Calculated properties

## clean Mo(110) vs. a-Si₃N₄, σ(NH₂) = 4.3 nm⁻², σ(NH) = 4.3 nm⁻², initial uptake of tricarbonyl(cycloheptatriene)molybdenum after the inhibitor acetylacetone (enol) (100 Pa; a full layer wherever it stays), precursor pressure at the surface 10 Pa
transition-state theory on rev-vdW-DF2//r2SCAN+rVV10 (no better than guessing on published processes) results
remark: this method missed its lab check on sticking probabilities; first steps on ideal surfaces, not a film's selectivity; one patch of a glass that a learned potential made; the slab has a lower form; this approach missed its lab check on selectivity; uptake on Mo(110) may be too high
log10 of the uptake rate on Mo(110) over that on Si3N4 (150 °C): -12.3
log10 of the uptake rate on Mo(110) over that on Si3N4 (250 °C): -10.4
log10 of the uptake rate on Mo(110) over that on Si3N4 (350 °C): -9.2

## cubic copper in Fm3̄m, No. 225, (111) cleavage through a layer of substitutional Au on Cu sites, Γ_Au = 4.52 nm⁻² (1 per 4 primitive 2D cells), cell charge q = 0, cleaved between atomic planes spaced by 2.06 Å
RPBE on rescaled r2SCAN geometries results
remark: the same calculation in r2SCAN missed its lab check
change in the relaxed work of separation per Au atom (its segregation energy from the crystal to the new surface, negative if it embrittles): -0.49 eV
relative change in the relaxed work of separation (from the pure crystal's): -15.3 %

## amorphous HfO₂ surface with an OH density of 6.7 nm⁻², HfCl4 adsorbed on a full inhibitor layer of aniline (bound by aniline + OH* → C6H6N* + H2O; 4.2 per nm²), at a gas pressure of 10 Pa, in a 1.19 nm² simulation cell
transition-state theory on ωB97M-V//r2SCAN+rVV10 results
remark: not checked against measurements; one patch of a glass that a learned potential made; with estimated vibrations
log10 of the equilibrium fractional coverage by the intact molecule, ignoring reactions (250 °C): -8.0

## clean Co(0001) surface, bis(ethylcyclopentadienyl)ruthenium adsorbed on a full inhibitor layer of acetic acid (bound by AcOH → C2H3O2* + ½ H2; 6.8 per nm²), less one molecule per cell,, in-plane cell area 1.47 nm²
r2SCAN+rVV10 results
remark: not checked against measurements
molecular adsorption energy (negative if bound): -0.38 eV